First-principles data

Al3BN4 in P-43m, at 1.5 GPa
functional: r2SCAN+D4
lowest zone-centre optic mode frequency (negative when imaginary): 352.2 1/cm
⟨ε∞⟩: 4.469
direction-averaged n(0): 2.114
birefringence Δn (ne − no): 0.000

CuPtZr4 in Cmmm
functional: MACE-MPA-0 (machine-learned potential)
lowest zone-centre optic mode frequency (negative when imaginary): 39.25 1/cm

CaKP in P-62m
functional: PET-MAD-S 1.6+D3(BJ) (machine-learned potential)
lowest zone-centre optic mode frequency (negative when imaginary): -58.05 1/cm

ZnBeHgTe3 in P3m1
functional: GGA-PBEsol
lowest zone-centre optic mode frequency (negative when imaginary): 26.42 1/cm

ordered Cd0.375Hg0.625S0.75Se0.25 in P3m1
functional: r²SCAN
lowest zone-centre optic mode frequency (negative when imaginary): 13.61 1/cm

Al4N3P in P-43m
functional: r²SCAN
lowest zone-centre optic mode frequency (negative when imaginary): 255.2 1/cm
average κL at 300 K: 71.00 W m⁻¹ K⁻¹
average κL at 300 K (isotopically pure): 71.02 W m⁻¹ K⁻¹

Ti3SiC in Pm-3m, in the Ti3GaC lattice
functional: GGA-PBEsol
lowest zone-centre optic mode frequency (negative when imaginary): 131.1 1/cm

Bi2SrS6 in P-31m, under uniaxial strain of +2% in the [1-100] direction, other dimensions fixed
functional: SevenNet-l3i5 (machine-learned potential)
lowest zone-centre optic mode frequency (negative when imaginary): 52.24 1/cm

SnZrO4 in I-4m2, +2.4% (001) biaxial strain, out-of-plane dimension fixed
functional: GGA-PBEsol
lowest zone-centre optic mode frequency (negative when imaginary): 133.4 1/cm

BiGaCdSe in R3m
functional: PET-OMat-S (machine-learned potential)
lowest zone-centre optic mode frequency (negative when imaginary): 31.46 1/cm

V2TiCN2 in P-3m1
functional: GGA-PBEsol
lowest zone-centre optic mode frequency (negative when imaginary): 179.8 1/cm

LaP2O4I in P4/mmm
functional: r²SCAN
lowest zone-centre optic mode frequency (negative when imaginary): -525.4 1/cm

Ti3Au in P4/mmm, on the lattice of Ti3Cu
functional: HSE
lowest zone-centre optic mode frequency (negative when imaginary): 118.3 1/cm

MgCaO2 in Pmmn, +2.4% (001) biaxial strain, out-of-plane dimension fixed
functional: r2SCAN+D3(BJ)-ATM
lowest zone-centre optic mode frequency (negative when imaginary): -75.58 1/cm
⟨ε∞⟩: 3.380
direction-averaged n(0): 1.838

CaZrGa in P4/nmm
functional: PET-MAD-S 1.6 (machine-learned potential)
lowest zone-centre optic mode frequency (negative when imaginary): 71.15 1/cm

Ca2Sb2O7 in P-1
functional: r²SCAN
lowest zone-centre optic mode frequency (negative when imaginary): 65.01 1/cm
⟨ε∞⟩: 3.312
direction-averaged n(0): 1.820